When the (001) surface of KScTi2O6 [C2/c] (5.9 Å film) is calculated with HISS, the E_vac − E_VBM is 7.38 eV.
We ran mBJ on BeO [P42/mnm] and found that its strong-absorption onset (α = 10 μm⁻¹) is 10.07 eV, its reflectance R at λ = 589 nm is 4.959 %, its index of refraction at 589 nm is 1.573, its Im(ñ) at 589 nm is 0.000, its index of refraction at 193 nm is 1.655 and its Im(ñ) at 193 nm is 0.000. In experiments on BeO (hexagonal, P63mc), the refractive index is 1.72 (at 589 nm).
We ran HSE06 hybrid DFT on a (100)-oriented Se1 Sn1 Te1 surface [No. 12] (5.8 Å film) (remark: doubtful) and found that its computed band-gap energy is 0.38 eV.
When Nb_In in Ti2InN MAX phase (1 in 8) is calculated with DFT (PBEsol), the substitution energy E_sub is 0.96 eV.
When Nb_Sc in Al8 Co1 Sc2 [No. 123] (1 in 8) is calculated with optB86b-vdW, the density of states within about 0.4 eV of the Fermi energy is 0.342 states/eV per atom.
When a (11-20)-oriented Br6 Mg1 Rb1 Sb1 surface [No. 149] (14.1 Å film) is calculated with HSEsol (remark: doubtful: it includes the strain energy of another functional's geometry), the surface formation energy is 0.12 J/m2.
When a (001)-oriented Ni1 Pt3 W1 surface [No. 15] (8.8 Å film) is calculated with HSE06 hybrid DFT (remark: doubtful: it includes the strain energy of another functional's geometry), the surface formation energy is 2.20 J/m2.
We ran vdW-DF2 on H_O in O1 Zr3 [No. 182] (1 in 6) and found that its substitution energy E_sub is 5.62 eV.
When neutral Ti_Ni in Ni4 Si4 Ti3 [No. 12] (33-atom cell, from the pure elements) is calculated with TM (remark: doubtful: it includes the strain energy of another functional's geometry), the formation energy is 2.03 eV.
We ran DFT-LDA on Ir3 Si2 Ta1 [No. 123] and found that its density of states within about 0.4 eV of the Fermi energy is 0.488 states/eV per atom.
When Cr1 N4 Ti3 [No. 47] is calculated with DFT (PBEsol), the density of states within about 0.4 eV of the Fermi energy is 0.463 states/eV per atom, the spin polarisation in the vicinity of the Fermi level is 6.85 % and the largest local spin magnetic moment μ_spin is 1.877 μB.
We ran DFT (PBEsol) on W_Mo (site 2 of 2) in Mo1 O6 Y3 [No. 148] (1 in 4) (remark: doubtful: the cells may be in different spin or electronic states, so their differences needn't come from the stated change) and found that its net spin magnetic moment per cell is 6 μB.
When the (100) surface of SrCuSeF [P4/nmm] (4.0 Å film) is calculated with SOGGA, the E_vac − E_VBM is 3.80 eV.
When Ag1 S4 Sn2 Y1 [No. 10] is calculated with DFT (PBEsol), the atomic volume is 22.2 Å³/atom.
We ran DFT (PBEsol) on Sn_Sb in a sheet of Bi1 Sb1 Se1 Te2 (1 in 7) (remark: doubtful) and found that its electron affinity is 4.87 eV.
When Li1 O1 [No. 12] is calculated with HSE06 hybrid DFT, the unit cell dimension a is 5.658 Å, the b-axis lattice constant is 3.469 Å and the c-axis lattice parameter is 3.883 Å.